Calculated properties

When Tl2PtI4 (space group P4/mmm) is calculated with r2SCAN+rVV10, the E_f is -0.45 eV atom⁻¹.
We ran r2SCAN shifted to the HSE06 gap on Pb2YbSbO6 (space group C2/m) and found that its photon energy at which the direct absorption coefficient reaches 1 μm⁻¹ is 3.58 eV, its calculated absorption onset energy minus bandgap is 0.17 eV, its photon energy at which the direct absorption coefficient reaches 10 μm⁻¹ is 6.27 eV, its coefficient of direct absorption for 589 nm light is 0.00 per μm and its ideal solar cell efficiency η (thickness L = 0.5 μm, direct absorption) is 0.9 %.